{"formula": "tetragonal NaLiGaH2", "sg": "I4mm, no. 107", "case": "silicon on the gallium site, 1 in 5", "xc": "DFT (PBE)", "electronic DOS in a window of about ±0.4 eV centered on the Fermi energy [states/eV per atom]": 0.113}
{"formula": "Nb3S4", "sg": "P63/m", "case": "neutral S vacancy (6-fold site), 28-atom cell", "xc": "GFN1-xTB (tight binding)", "electronic DOS in a window of about ±0.4 eV centered on the Fermi energy [states/eV per atom]": 0.882}
{"formula": "monoclinic ordered NbS0.75Se0.5Te0.75", "sg": "Pm, no. 6", "xc": "SCAN", "electronic DOS in a window of about ±0.4 eV centered on the Fermi energy [states/eV per atom]": 0.631}
{"formula": "tetragonal Pt2NiCu9", "sg": "P4/mmm, no. 123", "xc": "DFT (PBE)", "remark": "doubtful", "electronic DOS in a window of about ±0.4 eV centered on the Fermi energy [states/eV per atom]": 0.477}
{"formula": "hP12-WB2", "sg": "P63/mmc", "case": "Ta substituting for W, 8.33% Ta", "xc": "DFT (PBEsol)", "remark": "doubtful: the average over energy may be far from the value at the Fermi level itself, and can even change the other way", "electronic DOS in a window of about ±0.4 eV centered on the Fermi energy [states/eV per atom]": 0.281}
{"formula": "tetragonal HfTa2C3", "sg": "I4/mmm, no. 139", "case": "neutral hafnium on the tantalum site, 30-atom cell", "xc": "LAK", "electronic DOS in a window of about ±0.4 eV centered on the Fermi energy [states/eV per atom]": 0.252}
{"formula": "trigonal TaWS2Se2", "sg": "P3m1, no. 156", "xc": "DFT-LDA", "remark": "doubtful: the average over energy may be far from the value at the Fermi level itself, and can even change the other way", "electronic DOS in a window of about ±0.4 eV centered on the Fermi energy [states/eV per atom]": 0.354}
{"formula": "Si5PC2", "sg": "P1", "case": "middle pair", "xc": "DFT (PBE)", "electronic DOS in a window of about ±0.4 eV centered on the Fermi energy [states/eV per atom]": 0.179, "pairwise interaction energy ΔE_int (positive = repulsive) [eV]": -0.123}
{"formula": "Ta4N5", "sg": "I4/m", "case": "neutral N vacancy (5-fold site), 36-atom cell", "xc": "r2SCAN meta-GGA", "electronic DOS in a window of about ±0.4 eV centered on the Fermi energy [states/eV per atom]": 0.217}
{"formula": "WTiSe2Te2", "sg": "P-6m2", "case": "neutral F interstitial, 24-atom cell", "xc": "rev-vdW-DF2", "electronic DOS in a window of about ±0.4 eV centered on the Fermi energy [states/eV per atom]": 0.469}
{"formula": "tetragonal SrFeCO2", "sg": "P4/mmm, no. 123", "xc": "DFT (PBE)", "electronic DOS in a window of about ±0.4 eV centered on the Fermi energy [states/eV per atom]": 0.440, "spin polarization near E_F [%]": -24.23, "largest local magnetic moment (spin contribution) [μB]": 2.072}
{"formula": "trigonal TaWSSe3", "sg": "P3m1, no. 156", "case": "neutral tantalum vacancy, 24-atom cell", "xc": "r2SCAN+rVV10", "electronic DOS in a window of about ±0.4 eV centered on the Fermi energy [states/eV per atom]": 0.224}
{"formula": "orthorhombic Ni6CuIn5", "sg": "Pmm2, no. 25", "case": "lead on the indium site (site 5 of 5), 10% Pb", "xc": "DFT (PBEsol)", "electronic DOS in a window of about ±0.4 eV centered on the Fermi energy [states/eV per atom]": 0.506}
{"formula": "monoclinic TiSnS4", "sg": "C2/m, no. 12", "xc": "DFT-LDA", "electronic DOS in a window of about ±0.4 eV centered on the Fermi energy [states/eV per atom]": 0.241}
{"formula": "orthorhombic NbW3Se8", "sg": "Pmm2, no. 25", "case": "neutral selenium vacancy (site 2 of 4), 24-atom cell", "xc": "r2SCAN+D3(BJ)", "electronic DOS in a window of about ±0.4 eV centered on the Fermi energy [states/eV per atom]": 0.180}
{"formula": "AlB2-type vanadium diboride", "case": "titanium on the vanadium site, 1 in 8", "xc": "r2SCAN+rVV10", "electronic DOS in a window of about ±0.4 eV centered on the Fermi energy [states/eV per atom]": 0.364}